Calculated properties

crystal & space group & case & theory & remark & result \\
\hline
amorphous In-Ga-Zn oxide (In:Ga:Zn = 2:1:1) & - & O atom (neighbours Ga at 1.87 Å (which has 5 O), In at 2.06 Å (6 O), In at 2.10 Å (5 O)), defect-free, quenched sample 3, 1 eV broadening, energy scale calibrated to ZnO's measured peak & LAK with a full core hole on r2SCAN geometries & not checked against measurements; a learned potential made the glass & O K-edge σ$_{abs}$ at peak 1 of 3 0.74 Mb; X-ray absorption cross-section σ at the 2nd of 3 O K-edge peaks 0.79 Mb; O K-edge XANES peak cross-section (peak 3 of 3) 0.85 Mb \\
clean Ru(0001) & - & reaction [C6H13S]* + Hf(NMe2)4 → NMe2* + [C6H13S]Hf(NMe2)3 (Hf(NMe2)4 = tetrakis(dimethylamido)hafnium) at a full inhibitor layer of hexanethiol (bound by HexSH → C6H13S* + ½ H2; 5.7 per nm²), less one molecule per cell,, 1.57 nm² cell & r2SCAN+rVV10 & not checked against measurements; from a constrained structure, not a true saddle & energy of the transition state with respect to the separated reactants 3.86 eV; transition-state energy relative to the adsorbed state 4.56 eV \\
tetranickel nitride & Pm-3m, #221 & - & r2SCAN+rVV10//rev-vdW-DF2 & not checked against measurements & formation energy 0.1 eV/atom \\
amorphous SiO$_2$ film surface with an areal OH density of 4.1/nm² & - & reaction [C4H12NSi]* + Ru(cymene)(chd) → [C4H12NSi]Ru(cymene)* + chd (Ru(cymene)(chd) = (1,3-cyclohexadiene)(p-cymene)ruthenium) at a full inhibitor layer of bis(dimethylamino)dimethylsilane (bound by SiMe2(NMe2)2 + H* → SiC4H12N* + C2H7N; 2.1 per nm²), less one molecule per cell,, 1.45 nm² cell, gas at 10 Pa & transition-state theory on rev-vdW-DF2//r2SCAN+rVV10 & not checked against measurements; from a constrained structure, not a true saddle; one patch of a glass that a learned potential made; the reference layer relaxed to a lower form; the slab has a lower form; the true top may be higher; with estimated vibrations & decadic logarithm of the rate coefficient in s⁻¹ for reaction out of the adsorbed state at 250 °C -13.7 \\
an O vacancy near the interface of Al2O3 on Al0.25Ga0.75N(0001) & - & 3.6 Å into the amorphous Al2O3 from interface 1, the Ga face, (0001), of Al0.25Ga0.75N against Al2O3, at a site bonded to 3 Al & TASK & one site in one model; includes a wider rearrangement of the stack; not converged with the cell's size; a lower structure may be missing; the same calculation in HSE06 missed its lab check & (+2/0) charge transition level above the VBM of Al$_{0.25}$Ga$_{0.75}$N 2.69 eV \\
reaction 2 Ni(CH2CHCH2)Cp(g) + 1/2 Si2Cl6(g) + 11/10 H2(g) → Ni2Si(s) + 16/5 CpH(g) + 3 HCl(g) & - & - & ωB97M(2) with measured sublimation enthalpies and rev-vdW-DF2's formation energy of the solid & the same calculation in ωB97M-V missed its lab check & ΔH$_{rxn}$(298 K) 2.67 eV \\
gaseous TaCl5(SMe2) & - & name: pentachloro(dimethyl sulfide)tantalum & PBE0-D3(BJ)//ωB97X-D3(BJ) & not checked against measurements; DFT may falsely share the charge between the ion's pieces & adiabatic ionization energy (cation is a weakly bound complex of fragments) 8.76 eV \\
pseudomorphic Ni on V(100) & - & - & RPBE & the same calculation in r2SCAN+rVV10 missed its lab check on wetting; the slab's magnetism may be an artefact & formation energy per atom of monolayer 1 relative to the unstrained bulk metal (negative = wetting) -0.53 eV; differential formation energy per atom of monolayer 2 (reference: unstrained bulk metal) 0.04 eV; differential formation energy per atom of monolayer 3 (reference: unstrained bulk metal) 0.16 eV; difference in surface energy between the 1 ML-covered and clean substrate, film atoms referenced to the bulk metal -0.93 J m⁻²; monolayer binding energy per adatom, relative to atoms in vacuum, for the first ML (> 0 if bound) 4.66 eV; energy per film atom to move the first monolayer from on top of the substrate to just below its top layer 0.50 eV \\